Formula; Space group; System; Method; Remark; Result
amorphous mixed oxide of indium, gallium and zinc in the atomic proportions 2:1:3; -; "Zn atom (bonded to 4 O; 2.93 Å from the defect) at an O vacancy holding one H (charge +1; as H on metal; the missing O was bonded to 1 Ga and 2 Zn; nearest metals Ga at 1.8 Å, Zn at 1.9 Å, Zn at 2.1 Å, Zn at 2.9 Å and Ga at 3.3 Å)"; HSE06 on r2SCAN geometries; "such values missed their lab check; a learned potential made the glass"; ⁶⁷Zn quadrupole coupling constant (C_Q) 33.4 MHz
hexagonal tantalum aluminum carbide Ta2AlC; P63/mmc; N_i diffusion, along the fastest diffusion direction, in the (001) plane; RPBE + harmonic transition-state theory on rescaled r2SCAN geometries and vibrations; "not checked against measurements; one saddle of the network is mostly a move of host atoms, with an assumed prefactor"; "log10 of the diffusion coefficient in m²/s at 100 °C -39.7; log10 of the diffusion coefficient in m²/s at 400 °C -24.6; log10 of the diffusion coefficient in m²/s at 800 °C -17.6; Arrhenius activation energy Ea of diffusion at 400 °C 2.51 eV; log₁₀ of the diffusivity prefactor in m²/s at 400 °C -5.8"
the reaction Si2H6* → 2 SiH3* on Si-terminated tetragonal WSi2(112) precovered with 14.5 Si per nm²; -; 1.24 nm² cell; RPBE//rev-vdW-DF2; "the surface itself rearranges; the layer rearranges into a lower form than its reference; the search may have missed a lower arrangement of the layer"; Ea of the reverse step, with the products adsorbed apart as the reference 2.82 eV
TiN(111) terminated by a full NH layer at the next N lattice sites; -; "reaction N-TiI3* + NH3 → N-TiI2(NH2)* + HI (co-reactant's ligand exchange; following N-H* + TiI4 → N-TiI3* + HI; the grafted Ti is bonded to one N and two NH of the surface), 0.93 nm² slab cell"; transition-state theory on RPBE//r2SCAN+rVV10; "r2SCAN+rVV10 missed its lab check on barriers; a higher saddle may lie on the way; the reference surface isn't in its lowest form"; "log10 of the rate constant in s⁻¹ from the adsorbed state at 300 °C -1.6; log10 of the rate constant in s⁻¹ from the adsorbed state at 400 °C 0.5"
Mo at the Σ3 (111)[1-10] symmetric tilt grain boundary (coherent twin) in fcc Ir; -; substituting for Ir, 5.21 solute atoms per nm²; LAK + Landauer transport; "the same calculation in r2SCAN missed its lab check on pure metals' clean boundaries; may not be converged"; "excess specific resistance relative to the clean boundary 0.317 fΩ m²; areal resistance 0.416 fΩ m²; mean electron reflectance 43.7 %; G/A (Landauer) 1.048 ×10¹⁵ S/m²"
In2O3 with an amorphous structure; -; O atom (bonded to 4 In at 2.10 to 2.30 Å) (the higher in coupling of 2 such), no defects, quench #5; HSE06 on r2SCAN geometries; "such values missed their lab check; a learned potential made the glass"; ¹⁷O quadrupolar coupling constant C_Q -1.85 MHz
hexagonal NbB2 (niobium diboride); P6/mmm; chromium at the niobium position; r2SCAN meta-GGA; "not checked against measurements; the ideal crystal is unstable in this method"; solution energy of Cr relative to bulk Cr and bulk Nb 1.25 eV
the gas-phase protolysis TaBr5 + H2O2 → Ta(OOH)Br4 + HBr; -; -; PW6B95-D3(BJ)//ωB97X-D3(BJ); the same calculation in ωB97M-V missed its lab check on activation energies; enthalpy of the singlet transition state relative to the separated reactants at 298 K 14.3 kJ mol⁻¹
perovskite (SrTiO3)_8 containing 4 Sr-site Nd and 4 Ti-site Al; -; single special quasi-random cell, stress-free bulk, Cc, pseudocubic a ≤ b ≤ c, single domain, 0 K, fixed strain; DFT (PBEsol); "the same calculation in r2SCAN+rVV10 missed its lab check; omits the quantum motion that keeps real SrTiO3 non-polar"; "orientationally averaged static dielectric constant 45.5; static dielectric constant along a 45.7; total (electronic + ionic) dielectric constant along b 45.5; static dielectric tensor component εcc 45.5"
defect complex of an oxygen vacancy and an added sulfur atom near the a-SiO2/a-InGaZnO4 heterointerface; -; a-InGaZnO4 side of interface 1, d = 6.4 Å; HSE06 hybrid DFT; one site in one model; "net spin moment, q = +5 1 Bohr magnetons; S–O bond length, the shortest bond of the S atom, in charge state +5 1.494 Å; q_IAO(S), charge state +5 1.32 e; largest atomic Hirshfeld spin population, on S, charge state +5 0.38 Bohr magnetons"
gaseous BMe2(NC4H8); -; name: dimethyl(pyrrolidino)borane; ωB97X-D3(BJ); -; "B partial atomic charge (Hirshfeld) 0.16 e; stockholder (Hirshfeld) charge on each methyl ligand -0.09 e; Hirshfeld charge on the pyrrolidino ligand 0.01 e"
clean Si0.5Ge0.5(100)-p(2×2) with buckled dimers; -; "C atom (in C4H10AlO; bonded to H, O and 2 C) of reacted AlMe2(OiPr) (split into C4H10AlO (on Ge and Si) and CH3 (on Si)), surface coverage 0.82 nm⁻²"; PBEsol ΔSCF on r2SCAN+rVV10 geometries; "its lab check passed, but had no case like this; one random arrangement of the alloy; other products may be lower; less sure, as electrons probably drifted into a level that the hole pulls down"; C 1s core ionization energy (relative to the vacuum level of the surface with no adsorbate, calibrated using one experimental peak) 292.06 eV
monoclinic HfO2; P21/c; Nb on Hf's site next to Sc on Hf's site, in its lowest form at each charge; DD-r2SCAN; "the supercell may bias an open shell's anisotropy; not checked against measurements"; "minimum principal component of the elastic dipole tensor, charge state +1, Fermi level at the valence band maximum (positive for expansion) -8.0 eV; middle of the three eigenvalues of the elastic dipole P, charge state q = +1, Fermi level pinned at the VBM, P > 0 for expansion -2.4 eV; largest elastic dipole eigenvalue at charge +1, Fermi energy at the valence-band maximum (positive if the lattice expands) -1.5 eV"
Si(110) with one F bonded to every outermost Si atom; -; etch step (*Si)(*SiF)2SiF + F(g) → Si-F-Si, with the radical bridging the two atoms whose bond has parted (F• breaking the Si-Si chain bond), lateral cell area of 1.25 nm²; rev-vdW-DF2//r2SCAN+rVV10; "not checked against measurements; a structure isn't fully relaxed"; ΔE from the separated reactants to the product -3.04 eV
gaseous ScH(vinyl)2; -; name: hydridodivinylscandium; binary-encounter-Bethe (BEB) theory on G0W0 levels//ωB97X-D3(BJ); not checked against measurements; "σ_max (total electron-impact ionization) 15.2 Å²; incident electron energy at maximum ionization cross section 69 eV"
Ge–Si bond oxidation in Ge(SiH3)(OH)F-SiH3 (SiGe model cluster) by aqueous HO2⁻; -; explicit solvation by 3 extra waters, 1 molar etchant, oxidation in more than one elementary step; r2SCAN-D4/SMD//B3LYP-D4; "this method missed its lab check; ωB97M-V's barriers for Ge and SiGe are far above those from measured etch rates"; "Gibbs energy of activation at 25 °C taken as the largest increase from the reactants or any preceding minimum on or off the reaction path 19.3 kJ mol⁻¹; lg(k/s⁻¹) per bond from Eyring theory at 25 °C and c(etchant) = 1 mol/L 9.4"
amorphous Ga-Zn oxide (Ga:Zn = 1:2); -; "O atom (bonded to 1 Ga and 2 Zn; 2.94 Å from the defect) at interstitial H (charge -1; as H on metal; nearest metals Zn at 1.7 Å, Ga at 1.7 Å, Ga at 2.7 Å, Zn at 2.8 Å and Zn at 3.1 Å)"; HSE06 on r2SCAN geometries; "such values missed their lab check; a learned potential made the glass; usually not the lowest form at this charge"; ¹⁷O quadrupolar coupling constant C_Q 4.23 MHz
SiH3SiHSiH3 on Cl-precovered (5.7 nm⁻²) Ni-terminated δ-Ni2Si(100), b<a<c; -; simulation cell of 1.05 nm² in the surface plane; r2SCAN+rVV10//rev-vdW-DF2; "the same calculation in rev-vdW-DF2 missed its lab check on clean surfaces; a bond is so stretched that an adsorbate may be little more than its pieces; an adsorbed state may be short-lived"; change in E_ads with respect to the pristine surface (positive = less strongly bound) 2.56 eV
phosphorus vacancy in the vicinity of the interface between a pseudomorphic In0.5Ga0.5P layer and GaAs(001); -; 6.3 Å from interface 1 on the In0.5Ga0.5P side, at a site with 2 Ga and 2 In nearest neighbours; TASK; "one site in one model; the same calculation in HSE06 missed its lab check"; +1/-1 trap level above the GaAs valence band edge 0.75 eV
amorphous mixed oxide of indium, gallium and zinc in the atomic proportions 2:3:1; -; "O atom (bonded to 1 In and 2 Ga; 3.36 Å from the defect) at an O vacancy (charge 0; the missing O was bonded to 1 In and 2 Ga; nearest metals In at 1.3 Å, Ga at 1.8 Å, Ga at 2.4 Å, In at 3.3 Å and Zn at 3.5 Å)"; HSE06 on r2SCAN geometries; "such values missed their lab check; a learned potential made the glass"; ¹⁷O quadrupolar coupling constant C_Q 4.10 MHz
zinc-blende ZnSe; F-43m; In on Zn's site next to N on Se's site, charge 0, C3v symmetry, local vibrational mode: the highest of 2, mainly a stretch of In-N; r2SCAN meta-GGA; -; "fraction of the mode's kinetic energy localized on the defect's N atom 0.94; mode kinetic energy fraction on In at 2.13 Å from the defect's N 0.04; displacement angle θ relative to ⟨111⟩ (defect N) 0 deg"
bulk CuBr; F-43m; etch reaction CuBr(s) + Hacac(g) → Cu(acac)(g) + HBr(g); RPBE//r2SCAN+rVV10; only r2SCAN+rVV10 has a lab check's verdict; ΔE_rxn per atom removed (overall reaction) 1.91 eV
chd ligand loss on Ru(10-11) (Ru(C6H6)(chd)* → Ru(C6H6)* + chd*); -; chd: 1,3-cyclohexadiene; harmonic transition-state theory on r2SCAN+rVV10//rev-vdW-DF2; "the same calculation in rev-vdW-DF2 missed its lab check on barriers; an adsorbate's ring lies on the surface, and has nearly left its metal; the path may rise further; only an estimate, as no saddle converged"; common logarithm of the rate constant of the back reaction in s⁻¹ per site, at 300 °C and unit coverages -27.0
Co monomer on Cu(111) with a quarter of the first-layer atoms replaced by Au; -; -; RPBE; "the same calculation in r2SCAN+rVV10 missed its lab check on metal adatoms; the added element's arrangement is assumed"; adsorption energy referenced to the isolated gas-phase atom (negative if bound) -2.343 eV